orthorhombic NaInSeS [#24] | r2SCAN+rVV10 | mean Bader basin volume (Na) 10.5 Å³ | mean Bader basin volume (In) 19.8 Å³ | mean Bader basin volume (Se) 42.2 Å³ | mean Bader basin volume (S) 37.1 Å³
orthorhombic TaRh6Zn5 [#65] | DFT-r2SCAN | mean Bader basin volume (Ta) 12.0 Å³ | mean Bader basin volume (Rh) 16.5 Å³ | mean Bader basin volume (Zn) 10.7 Å³